compound; space group; functional; remark; result
CaAgBi; P63mc; WC; without LO-TO splitting; highest Γ-point phonon frequency 206 cm^-1
orthorhombic InPd₃; Immm; vdW-DF-cx; -; N(E) within ~0.4 eV of EF 0.524 states/eV per atom